Simulation summary

DFT (r2SCAN) run on Ga4PAs2Sb (space group P-4m2) (remark: doubtful) finished: lowest optical phonon frequency at Γ (imaginary shown as negative) = 58.63 1/cm
PET-OMat-S (machine-learned potential) run on ordered Mg0.5Cd0.25Zn0.25O (space group P-4m2, #115) finished: lowest optical phonon frequency at Γ (imaginary shown as negative) = 78.12 1/cm, lattice thermal conductivity at 300 K, averaged over x, y and z = 20.62 W/m-K, 300 K lattice thermal conductivity (LTC) transverse to the c axis = 25.06 W/m-K, phonon thermal conductivity along the c-axis at 300 K = 11.74 W/m-K, average lattice thermal conductivity of the isotopically pure crystal at 300 K = 21.92 W/m-K
DFT-PBEsol run on HfTi2V6Mn3 (space group Immm), -3.6% biaxial strain in the (001) plane, other dimensions held finished: lowest optical phonon frequency at Γ (imaginary shown as negative) = 143.2 1/cm
DFT (r2SCAN) run on TaMo3 (space group Immm), +4.5% shear strain between [010] and [001] finished: lowest optical phonon frequency at Γ (imaginary shown as negative) = 163.7 1/cm
DFT (r2SCAN) run on Ga2ZnSiAs4 (space group I-42m, #121), biaxially strained by +2% in the (100) plane, cell otherwise fixed finished: lowest optical phonon frequency at Γ (imaginary shown as negative) = 84.02 1/cm
vdW-DF3-opt2 run on AlNiRuHf (space group F-43m, #216) finished: lowest optical phonon frequency at Γ (imaginary shown as negative) = 179.6 1/cm
DFT-PBEsol run on CoNaF6 (space group R-3, #148), in the unit cell of NaIrF6 (remark: doubtful: it relaxed to a cell whose proportions differ from the given one's by over 8%) finished: lowest optical phonon frequency at Γ (imaginary shown as negative) = 35.82 1/cm
DFT (r2SCAN) run on Hg3SSe2 (space group P3m1, #156), in the unit cell of Cd3SSe2 finished: lowest optical phonon frequency at Γ (imaginary shown as negative) = 14.31 1/cm